Computed values

Within r2SCAN, Cd2ZnSeTe2 (Imm2, orthorhombic) is found to have an atomic volume of 30.8 Å³ per atom. Ga2Al2Se5S (Cm, monoclinic) was studied in PET-OMAD-S (machine-learned potential), where its atomic volume equals 21.5 Å³ per atom. Within r2SCAN, a Fe dopant on a Ti site in BST 50/50 (Pm, monoclinic) (1 out of 8) (remark: doubtful: it includes the strain energy of another functional's geometry) is found to have an energy of substitution of 6.72 eV. Within PBE+D3, the Hg2ZnSTe2 (010) surface (Imm2, orthorhombic) (t_film = 4.4 Å) is found to have an electron affinity (EA) of 3.39 eV. An As dopant on a Sn site in GeSiCSn (P3m1, trigonal) (1 out of 9) was studied in PBEsol, where its energy of substitution equals 1.48 eV. InGaAlAs3 (Imm2, orthorhombic) was studied in PET-OMAD-S (machine-learned potential), where its bulk elastic modulus equals 61 GPa. Within r2SCAN+rVV10, the ordered Zr0.5Ti0.5Si2 (010) surface (P2_1/m, monoclinic) (t_film = 7.3 Å) is found to have a DOS within ~0.2 eV of EF of 0.420 states/eV per atom. the ordered W0.8Mo0.2 (100) surface (C2/m, monoclinic) (t_film = 19.3 Å) was studied in LDA (remark: doubtful: it includes the strain energy of another functional's geometry), where its surface formation energy equals 4.14 J m-2. A neutral vacant O site (site 4 of 4) in HfZr2TiO8 (Cmm2, orthorhombic) (relative to the pure elements, supercell of 24 atoms) was studied in MACE-MPA-0 (machine-learned potential), where its formation energy E_f equals 5.55 eV. Within HSE06@PBE, the InGa2P3 (11-20) surface (P3m1, trigonal) (t_film = 7.9 Å) is found to have a computed electronic band gap of 1.94 eV. the MgZn2Te3 (100) surface (Imm2, orthorhombic) (t_film = 10.9 Å) was studied in LDA, where its electron affinity (EA) equals 3.73 eV. the TiNbO4 (100) surface (I-4m2, tetragonal) (t_film = 3.9 Å) was studied in LDA, where its DOS within ~0.2 eV of EF equals 0.375 states/eV per atom. A neutral vacant Si site (site 2 of 2) in GeSi2N4 (P2_1/m, monoclinic) (supercell of 28 atoms) was studied in PBE+D3(BJ) (remark: doubtful), where its total magnetic moment per cell equals 4 μB. Within PBE0@PBE, the β-trigermanium tetranitride (0001) surface (P6_3/m, hexagonal) (t_film = 4.7 Å) is found to have a computed lowest direct band-gap energy E_dir of 1.995 eV. Within revPBE, the (001) surface of high-temperature clinoenstatite (MgSiO3) (C2/c) (7.4 Å film) is found to have an electron affinity (EA) of 3.07 eV. Within vdW-DF-cx, PdNi2 (P-3m1, trigonal) is found to have a DOS within ~0.2 eV of EF of 1.775 states/eV per atom, an average electron speed at the Fermi level of 2.406 10⁵ m/s, a spin polarization P close to the Fermi level of -78.14 % and a highest spin magnetic moment among all atomic sites of 0.729 μB. Within PBE+D3(BJ), a sheet of AgP2VSe6 (C2) (2 layers) is found to have an average distance from each atom to its closest neighbor of 2.302 angstrom, a z_max − z_min of the atomic positions of 10.11 angstrom and an average spacing between neighboring layers of 6.567 angstrom. Within PBE, the MgAg2 (110) surface (C2/m, monoclinic) (t_film = 8.9 Å) is found to have an electron work function of 3.80 eV. Experimentally, BaSe (cubic, Fm-3m) has an ionisation energy of 4.7 eV (298 K, photoelectric threshold). Within SCAN, the NaCl-type barium monoselenide (110) surface (t_film = 11.6 Å) is found to have an ionisation energy of 3.91 eV. CdNi2O4 (Fd-3m, cubic) was studied in PBE, where its DOS within ~0.4 eV of EF equals 0.505 states/eV per atom, its spin polarization P close to the Fermi level equals 81.10 % and its highest spin magnetic moment among all atomic sites equals 0.757 μB. the C54 titanium digermanide (010) surface (Fddd, orthorhombic) (t_film = 10.7 Å) was studied in SCAN, where its electron work function equals 4.70 eV. VSiC2 (P3m1, trigonal) was studied in r2SCAN, where its DOS within ~0.2 eV of EF equals 0.377 states/eV per atom. Within PBE+D3(BJ), Ti2Te2P (R-3m) is found to have a DOS within ~0.2 eV of EF of 0.456 states/eV per atom. CdI2-type platinum(IV) selenide was studied in optB88-vdW, where its DOS within ~0.2 eV of EF equals 0.247 states/eV per atom. Within PBEsol, the M'-yttrium orthotantalate (010) surface (P2/c, monoclinic) (t_film = 5.4 Å) is found to have an average distance from each atom to its closest neighbor of 1.943 angstrom, a slab thickness d between the centres of the outermost atoms of 4.521 angstrom and a minimum distance between any two atoms of 1.838 angstrom. Within PBEsol, the CsCl-type thallium monoiodide (110) surface (t_film = 11.9 Å) is found to have a surface formation energy of 0.13 J m-2. A Hf dopant on a Zr site in ZrCuSi2 (P4/nmm, tetragonal) (25% Hf-doped) was studied in AM05, where its DOS within ~0.4 eV of EF equals 0.363 states/eV per atom. TiSn3S4Se4 (C2/m) was studied in WC, where its DOS within ~0.4 eV of EF equals 0.306 states/eV per atom. A P dopant on an O site (next to 1 W) in ordered Mo0.5W0.5O3 (P4mm, tetragonal) (biaxial ε∥ = +1.5% on (001), 4.17% P) was studied in PBEsol, where its lattice parameter along the a axis equals 5.384 angstrom, its c-axis lattice parameter equals 4.253 angstrom, its mean separation between the doped site and its nearest neighbour (NN) equals 2.379 angstrom and its ΔV/V (per-atom volumes) equals 8.547 %. A Sc dopant on a Ti site in TiSiN2O (P2_1, monoclinic) (16.7% Sc-doped) was studied in r2SCAN, where its computed largest eigenvalue gap in the neighborhood of the Fermi level equals 2.834 eV and its computed electronic gap between occupied and empty levels equals 0.000 eV. A 2D form of 1T-tantalum disulphide (2L) was studied in r2SCAN+D3(BJ), where its average distance from each atom to its closest neighbor equals 2.465 angstrom, its z_max − z_min of the atomic positions equals 8.977 angstrom and its average spacing between neighboring layers equals 5.942 angstrom. Zn3P2S8 (P-4n2) was studied in RPBE+D3 (remark: doubtful: it includes the strain energy of another functional's geometry), where its formation energy equals -0.54 eV atom⁻¹.